Simulation summary

formula	symmetry	case	theory	volume [A^3/atom]
orthorhombic Pb3SnTi2O9	Cmmm	-	SevenNet-0+D3(BJ) (machine-learned potential)	12.8
monoclinic ordered GeS0.5Se0.25Te0.25	Pm	(001) plane strained biaxially by -1%	rev-vdW-DF2	23.3
monoclinic ZrTi5N6	C2/m	ε_[100] = +1.5%, uniaxial	PET-OMAD-S (machine-learned potential)	9.8
Cd3S2Se	P3m1	-	LDA	24.8
orthorhombic ordered Zn0.5Cd0.5Se0.5Te0.5	Pmm2	ε_[010] = -1%, uniaxial	GGA-PBEsol	27.7
orthorhombic MgFeO2	Pmmm	(001) plane strained biaxially by -0.5%	LDA	9.0
tetragonal MnFeNi6	P4/mmm	-	GGA-PBE	11.3
cubic sodium bismuthide (Na3Bi)	Fm-3m	-	r²SCAN	27.5
trigonal Ga2NP	P3m1	ε_[0001] = +2.4%, uniaxial	GGA-PBEsol	15.7
Ag2Cu2Al	Immm	+2.4% biaxial strain in the (100) plane	r²SCAN	14.8
cubic ordered Si0.375Ge0.625	P-43m	-	LDA	20.9
rhombohedral magnesium tin nitride (MgSnN2)	R3m	ε_[0001] = +1%, uniaxial	GGA-PBE	14.6
tetragonal NaAs	P4/mmm	-	PET-MAD-S 1.6 (machine-learned potential)	20.0
rhombohedral NaTiNI	R3m	-	revPBE	19.2
trigonal InGaAlP3	P3m1	(0001) plane strained biaxially by -2%	PET-OMat-S (machine-learned potential)	22.0
cubic ordered Sc0.25In0.75N	Pm-3m	-	PET-OMAD-S (machine-learned potential)	12.3